Task: estimate the harmonic transition-state theory on optB88-vdW//rev-vdW-DF2 result for conversion of surface-bound cyclo[C(CH)CCCCHCH] to cyclo[C(C)CCCCHCH] by O adatoms, with OH* as co-product, on Ru(101̄5) (remark: the same calculation in rev-vdW-DF2 missed its lab check on barriers).
Answer: log10 of the forward rate constant in site⁻¹ s⁻¹ at 200 °C and unit coverages -3.1, log10 of the forward rate constant in site⁻¹ s⁻¹ at 300 °C and unit coverages -0.3, log10 of the forward rate constant in site⁻¹ s⁻¹ at 400 °C and unit coverages 1.7 and base-10 logarithm of the per-site reverse rate constant in s⁻¹ at 300 °C and unit coverages 3.1

Task: estimate the harmonic transition-state theory on optB88-vdW//rev-vdW-DF2 result for HF_ads → F_ads + H_ads on CoAl(110), Al/Co-terminated (remark: the same calculation in rev-vdW-DF2 missed its lab check on barriers).
Answer: log10 of the forward rate constant in s⁻¹ at 200 °C 11.4, log10 of the forward rate constant in s⁻¹ at 300 °C 11.4, log10 of the forward rate constant in s⁻¹ at 400 °C 11.5, base-10 logarithm of the per-site reverse rate constant in s⁻¹ at 300 °C and unit coverages 0.0 and log10 of the reactive sticking coefficient at 300 °C -0.4